DFT (PBE) run on SrSnN2 [P4/nmm], (100) surface, 4.0 Å film finished: surface energy per unit area = 0.69 J m⁻²
DFT (PBE) run on PbSnSe2 (11-20) [R-3m], film thickness 6.5 Å finished: surface energy per unit area = 0.46 J m⁻²
Buckingham (force field) run on TiO2(B) [C2/m], (001) surface, film thickness 6.3 Å finished: surface energy per unit area = 1.04 J m⁻² [experiment: TiO2 (rutile, P42/mnm): mean surface energy 2.2 J/m² (surface enthalpy)]
DFT (PBEsol) run on LaFeSi (100) [P4/nmm], film thickness 16.2 Å (remark: doubtful) finished: surface energy per unit area = 1.57 J m⁻²
PET-OMat-S (machine-learned potential) run on orthorhombic PtSi (010) [Pnma], film thickness 5.4 Å finished: surface energy per unit area = 1.37 J m⁻²
PET-OMAD-S (machine-learned potential) run on WC-type NbN (11-20), film thickness 4.4 Å finished: surface energy per unit area = 2.85 J m⁻²
MACE-MPA-0 (machine-learned potential) run on Fe3CoPtNi [Amm2], (010) surface, 5.6 Å film finished: surface energy per unit area = 2.17 J m⁻²
PET-OMat-S (machine-learned potential) run on PdCo2 (10-10) [P63/mmc], film thickness 3.6 Å finished: surface energy per unit area = 1.91 J m⁻²
PET-OMat-S (machine-learned potential) run on MnFe3 (11-20) [R-3m], film thickness 7.2 Å finished: surface energy per unit area = 2.59 J m⁻²
DFT (PBE) run on CaGa2 (11-20) [P63/mmc], film thickness 6.8 Å finished: surface energy per unit area = 0.83 J m⁻²
SevenNet-l3i5 (machine-learned potential) run on BaPtSi3 (100) [I4mm], film thickness 8.8 Å finished: surface energy per unit area = 0.60 J m⁻²
DFT (PBEsol) run on Mg2Hg [Pnma], (100) surface, 9.2 Å film finished: surface energy per unit area = 0.76 J m⁻²
DFT (PBEsol) run on WMoGeSi3 (010) [Amm2], film thickness 6.8 Å finished: surface energy per unit area = 2.33 J m⁻²
PET-OMat-S+D3(BJ) (machine-learned potential) run on In3AlGaAs5 [Cm], (010) surface, 4.2 Å film finished: surface energy per unit area = 0.62 J m⁻²
PET-MAD-S 1.6 (machine-learned potential) run on Si2CGe (11-20) [P3m1], film thickness 8.7 Å finished: surface energy per unit area = 0.42 J m⁻²
DFT (PBEsol) run on K (001) [Im-3m], film thickness 15.6 Å finished: surface energy per unit area = 0.13 J m⁻² [experiment: K (bcc, Im-3m): mean surface energy 0.149 J/m²]
PET-OMat-S (machine-learned potential) run on Ga2NAs (11-20) [P3m1], film thickness 5.4 Å finished: surface energy per unit area = 0.28 J m⁻²
DFT (PBEsol) run on SrNiO2 (001) [Cmcm], film thickness 3.7 Å finished: surface energy per unit area = 1.05 J m⁻²
MEAM (force field) run on PtNi6 (100) [C2/m], film thickness 5.0 Å finished: surface energy per unit area = 1.74 J m⁻²
optB88-vdW run on ordered W0.5Mo0.5N (100) [Imm2], film thickness 5.7 Å (remark: doubtful: it includes the strain energy of another functional's geometry) finished: surface energy per unit area = 2.15 J m⁻²
SevenNet-l3i5 (machine-learned potential) run on gamma′-TiCo3 (111), film thickness 8.2 Å finished: surface energy per unit area = 1.78 J m⁻²
PET-MAD-S 1.6 (machine-learned potential) run on Sc2AlN3 (10-10) [P-3m1], film thickness 5.4 Å finished: surface energy per unit area = 2.91 J m⁻²
r²SCAN+rVV10 run on trigonal Te (0001) [P3121], film thickness 9.9 Å (remark: doubtful: it includes the strain energy of another functional's geometry) finished: surface energy per unit area = 0.57 J m⁻²
DFT (PBEsol) run on tetragonal KHF2 (100), film thickness 8.4 Å finished: surface energy per unit area = 0.24 J m⁻²